First-principles data

DD-RSH-CAM run on Al7InN8 (Cm, monoclinic), W_Al, ordered-alloy cell, site 4b, N coordination number 4, mean interatomic distance to these N atoms 1.90 Å finished: PL band width W(300 K) for electron capture by the +2 state = 0.65 eV
HSE run on beta-Ga2O3, vanadium atom occupying a Ga lattice site, 4i Wyckoff site, 6 O neighbours, mean distance 2.00 Å (remark: this method missed its lab check on levels) finished: PL FWHM (300 K, hole capture, initial charge 0) = 0.67 eV
DD-RSH-CAM run on rutile GeO2 (P42/mnm), interstitial Cr (remark: a lower state may be missing; this method missed its lab check on levels) finished: PL FWHM (300 K, hole capture, initial charge +2) = 0.96 eV
DD-RSH-CAM run on cubic BN, Ru_i (remark: a lower state may be missing; a charge may not be stable; this method missed its lab check on levels) finished: PL FWHM (300 K, hole capture, initial charge +1) = 0.74 eV
HSE run on 3C-SiC (F-43m, cubic), K_i (remark: a lower state may be missing; this method missed its lab check on levels) finished: PL FWHM (300 K, hole capture, initial charge 0) = 0.33 eV
HSE run on GaAs, W_Ga finished: PL FWHM (300 K, hole capture, initial charge 0) = 0.20 eV
HSE run on beta-Si3N4 (P63/m), interstitial Al (remark: a lower state may be missing; the guest may have taken a host atom's site; this method missed its lab check on levels) finished: PL FWHM (300 K, hole capture, initial charge 0) = 0.63 eV
DD-RSH-CAM run on AlN, B_N finished: PL FWHM (300 K, hole capture, initial charge -1) = 0.57 eV
DD-RSH-CAM run on Al7BN8 (Cm), Zn substitutional on B, chemically ordered alloy (remark: a lower state may be missing; this method missed its lab check on levels) finished: PL band width W(300 K) for electron capture by the 0 state = 0.62 eV
DD-RSH-CAM run on rutile SnO2, Er on Sn's site (remark: a lower state may be missing; this method missed its lab check on levels) finished: PL band width W(300 K) for electron capture by the 0 state = 0.69 eV
DD-RSH-CAM run on CuAu-ordered GaAlAs2 (P-4m2), Cu on Al's site, an ordered alloy (remark: may be too deep; this method missed its lab check on levels) finished: PL band width W(300 K) for electron capture by the -1 state = 0.21 eV
DD-RSH-CAM run on GeSi3 (P-4m2), interstitial C, an ordered alloy (remark: a lower state may be missing; this method missed its lab check on levels) finished: PL band width W(300 K) for electron capture by the +1 state = 0.19 eV